Computed values

Compound; Symmetry; Case; Method; Remark; Result
tetragonal MnAl (manganese aluminum); P4/mmm; gold at the aluminum position, 1 out of 16; DFT-PBEsol; -; "unit-cell edge length a 2.719 Å; unit-cell edge length c 3.492 Å; average distance from the dopant site to its 12 nearest neighbors 2.665 Å; change in cell volume per atom 1.323 %"
rhombohedral RbNaHg₂Br₆; R3̄; -; DFT-r2SCAN; -; formation energy -1.2 eV/atom
rhombohedral BaRh₂Zn; R3m; (112̄0) surface, d_slab = 6.6 Å; rev-vdW-DF2; doubtful: it includes the strain energy of another functional's geometry; surface energy γ 1.3 J m⁻²
monoclinic CaZnF₅; C2/c; -; AM05; -; average DOS within approximately ±0.4 eV of the Fermi level 1.002 states/eV per atom
titanite-type CaGe₂O₅; C2/c; zinc at the calcium position, 1 out of 4; Hartree-Fock; -; "calculated largest E_g near the Fermi energy 13.62 eV; calculated electronic gap between occupied and empty levels 13.62 eV"
hexagonal Hf₂Mn₃Ga; P6₃/mmc; (101̄0) surface, d_slab = 4.2 Å; HSEsol; -; net magnetization 1.7 Bohr magnetons per atom
tetragonal Ti₅Co₃Al₂; P4/mmm; (110) surface, d_slab = 6.1 Å; DFT-r2SCAN; doubtful; electron work function 4.2 eV
AgInSeTe; R3m; -; BEEF-vdW; doubtful: it includes the strain energy of another functional's geometry; formation energy -0.2 eV/atom
rhombohedral MoAl₅; R3̄c; zinc at the molybdenum position, 1 out of 8; DFT-r2SCAN; -; average DOS within approximately ±0.4 eV of the Fermi level 0.302 states/eV per atom
Sc2CoGa; P4/mmm; neutral Sc-on-Co antisite, 32-atom cell; HSE03; -; "average DOS within approximately ±0.4 eV of the Fermi level 0.443 states/eV per atom; spin polarization ratio near the Fermi energy 12.47 %; total spin moment m_s of the cell 6.54 μB; max. atomic spin moment m_s 1.785 μB"
Zr4IrPt; P4/mcc; -; DFT-r2SCAN; -; average DOS within approximately ±0.4 eV of the Fermi level 1.099 states/eV per atom
cubic BaF2; Fm-3m; Cs substituting for Ba, 1 in 8; r2SCAN+D3(BJ); -; "total spin moment m_s of the cell 1 μB; max. atomic spin moment m_s 0.081 μB"